Calculated properties

Calculations on Sc2TaCo3 (Cmmm) with r2SCAN+rVV10 yield a compression modulus of 140 GPa.
Calculations on a (103)-oriented chalcopyrite ZnSnAs₂ surface with r2SCAN+rVV10 yield an E_surf of 0.89 J/m^2.
Calculations on a (021)-oriented CaRhSn₂ surface (Cmcm, no. 63) with DFT-r2SCAN yield an E_vac − EF of 3.49 eV.
Calculations on Ag₂SiO₃ (P2₁2₁2₁, no. 19) with G₀W₀@r2SCAN, with spin-orbit coupling where it matters, averaged at 300 K, over all directions yield a mean effective mass of conduction electrons from one-shot GW of 0.479 m_0.